According to PET-MAD-S 1.6 (machine-learned potential), Cs2NaInH6 [Fm-3m] has an atomic volume of 17.5 Å³ per atom.

At the DFT-HSE06 level, Al4P3As [P-4m2] (uniaxial strain ∥ [100]: -1.6%) shows a calculated band gap Eg of 1.93 eV.